DFT results

r²SCAN+U run on Ni4 O8 U1 (C2/m) finished: theoretical density = 6.62 g cm⁻³, E_compound − E_competing phases = 213 meV/atom
PBEsol run on zircon-type TaBO₄ finished: theoretical density = 8.01 g cm⁻³; vs measured: density 7.86 g/cm³ (behierite)
PBE run on orthorhombic SrHfO₃ (Pnma) finished: theoretical density = 7.48 g cm⁻³, E_compound − E_competing phases = -45 meV/atom, cohesive energy (E_coh) = 6.81 eV/atom; vs measured: density 7.6 g/cm³ (orthorhombic perovskite)
r2SCAN run on Hf2Os3P (P63/mmc) finished: theoretical density = 16.83 g cm⁻³, cohesive energy (E_coh) = 7.22 eV/atom, DOS at the Fermi level = 0.866 per eV per atom
PBEsol run on K1 N3 (R3̄m) finished: theoretical density = 1.67 g cm⁻³; vs measured: K1 N3 (body-centred tetragonal, I4/mcm): density 2.04 g/cm³
PBE run on Rh1 Ti8 (R3̄) finished: theoretical density = 5.38 g cm⁻³, E_compound − E_competing phases = 27 meV/atom, cohesive energy (E_coh) = 5.51 eV/atom, DOS at the Fermi level = 1.67 per eV per atom
r²SCAN+rVV10 run on Al1 Bi2 K3 (Ibam) finished: theoretical density = 3.98 g cm⁻³, E_compound − E_competing phases = -6 meV/atom, cohesive energy (E_coh) = 2.39 eV/atom
PBE run on Ge1 Rb2 S3 (C2/m) finished: theoretical density = 2.89 g cm⁻³, E_compound − E_competing phases = -50 meV/atom, cohesive energy (E_coh) = 3.37 eV/atom
r2SCAN run on ReIr3 (R-3) finished: theoretical density = 22.21 g cm⁻³, E_compound − E_competing phases = 77 meV/atom, cohesive energy (E_coh) = 7.35 eV/atom, DOS at the Fermi level = 0.75 per eV per atom
r2SCAN run on Cu1 Zr2 (P6₃/mmc) finished: theoretical density = 7.06 g cm⁻³, E_compound − E_competing phases = 137 meV/atom, cohesive energy (E_coh) = 5.08 eV/atom, DOS at the Fermi level = 0.73 per eV per atom
PBE run on Hf3Pt (Pm-3n) finished: theoretical density = 15.32 g cm⁻³, E_compound − E_competing phases = 42 meV/atom, cohesive energy (E_coh) = 6.71 eV/atom, DOS at the Fermi level = 1.27 per eV per atom
r²SCAN+rVV10 run on Rb2MgSb4O12 (C2/m) finished: theoretical density = 4.60 g cm⁻³, cohesive energy (E_coh) = 4.43 eV/atom
r2SCAN run on Ca1 Cu1 Sr1 (P2₁/m) finished: theoretical density = 3.07 g cm⁻³, cohesive energy (E_coh) = 2.65 eV/atom, DOS at the Fermi level = 0.77 per eV per atom
r2SCAN run on Cu1 F7 Ge1 (Imma) finished: theoretical density = 3.90 g cm⁻³, E_compound − E_competing phases = 1 meV/atom, cohesive energy (E_coh) = 3.69 eV/atom
r2SCAN run on Ga3 Ni1 (Cmmm) finished: theoretical density = 7.08 g cm⁻³, cohesive energy (E_coh) = 3.53 eV/atom, DOS at the Fermi level = 0.34 per eV per atom
r2SCAN run on Mo3 Nb1 (Immm) finished: theoretical density = 9.78 g cm⁻³, E_compound − E_competing phases = 2 meV/atom, cohesive energy (E_coh) = 5.92 eV/atom, DOS at the Fermi level = 0.48 per eV per atom